Computed values

We ran PBEsol on HSE06 geometries on a lithium–nitrogen defect pair (LiZn–NO) in monoclinic indium gallium zinc oxide (P2/m) (Ga and Zn ordered in rows, charge +3, spin 1/2, on the O site with 2 Ga and 2 Zn at a mean 1.99 Å, about C1 symmetry, nucleus: Ga with 5 O at 1.86 to 2.12 Å, 3.25 Å from the atom with the most spin) (remark: the isotropic part lacks core polarization) and found that its Fermi contact term for ⁶⁹Ga is 47.0 MHz and its Ga-69 dipolar hyperfine constant A_dip (A∥ = A_iso + 2A_dip) is 3.45 MHz. We ran transition-state theory on r2SCAN+rVV10 on the reaction Ru(EtCp)2 → C14H17Ru* + H* (by C-H scission; Ru(EtCp)2 = bis(ethylcyclopentadienyl)ruthenium) at a full inhibitor layer of 3-hexyne (bound by hexyne → C6H9* + ½ H2; 3.2 per nm²) on clean ruthenium (0001) surface (1.57 nm² slab cell, gas phase at 10 Pa) (remark: not checked against measurements; an unconfirmed saddle; with estimated vibrations) and found that its Arrhenius E_a of the reaction from the adsorbed state at 250 °C is 1.61 eV, its log10(A / s⁻¹) for the reaction from the adsorbed state at 250 °C is 12.8, its log10 of the rate constant from the adsorbed state in s⁻¹ at 250 °C is -2.7, its common logarithm of the rate coefficient for the reverse process (per second) at 250 °C is 8.7 and its log10 of the reactive uptake coefficient at 250 °C is -14.5. When the reaction Ru(acac)2(CO)2 → Ru(acac)2(CO)* + CO (Ru(acac)2(CO)2 = bis(acetylacetonato)dicarbonylruthenium) at a full inhibitor layer of acetic acid (bound by AcOH + OH* → C2H3O2* + H2O; 3.4 per nm²), less one molecule per cell, on amorphous SiO2 surface bearing 4.1 OH groups per nm² (1.45 nm² slab cell, gas phase at 10 Pa) is calculated with transition-state theory on r2SCAN+rVV10 (remark: not checked against measurements; one patch of a glass that a learned potential made; the slab has a lower form; with estimated vibrations), the lg(r_net / s⁻¹) per site, competing pathways excluded, T = 150 °C is -18.4, the lg(r_net / s⁻¹) per site, competing pathways excluded, T = 250 °C is -15.6 and the lg(r_net / s⁻¹) per site, competing pathways excluded, T = 350 °C is -13.7. When an unsupported (111) nanosheet comprising 5 cationic layers of orthorhombic Pbcn-HfO2 (planes indexed using lattice constants 4.9, 5.7, 5.2 Å, after adsorption of 1 HF on each face of the 48 Å² cell) is calculated with r2SCAN+rVV10 (remark: not checked against measurements), the tensile surface stress along the 7.15 Å in-plane lattice vector (compression negative) is 1.36 N/m, the diagonal component of the surface stress tensor perpendicular to the 7.15 Å lattice vector (tension taken as positive) is 1.45 N/m and the absolute value of the shear surface stress τ_xy with x parallel to the 7.15 Å lattice vector is 0.74 N/m. When the reaction CCCCC* → CCCC* + C* on Mo(110) is calculated with rev-vdW-DF2, the r‡(C–C), breaking bond is 1.94 angstrom, the absolute value of the transition-state imaginary frequency, frozen slab is 436 cm^-1, the net charge on the adsorbate at the saddle point (Bader partitioning) is -3.02 e and the ΔZPE‡ (forward) is -0.07 eV. We ran r2SCAN+SOC + Boltzmann transport with a constant relaxation time on tetragonal lanthanum ruthenium silicide LaRuSi (P4/nmm) (r2SCAN-optimized geometry) (remark: the same calculation in r2SCAN missed its lab check on Hall coefficients for a constant mean free path; a component's sign depends on the scattering that is assumed) and found that its ordinary R_H at 295 K (H ∥ a, low-field limit, negative if electron-like) is -1.43 ×10⁻¹⁰ m³/C, its ordinary weak-field Hall coefficient at 295 K with the field along the c axis (negative for electron-like carriers) is 2.00 ×10⁻¹⁰ m³/C and its directional mean of the ordinary Hall coefficient for ω_cτ ≪ 1 at 295 K (R_H < 0 for electrons) is -0.286 ×10⁻¹⁰ m³/C.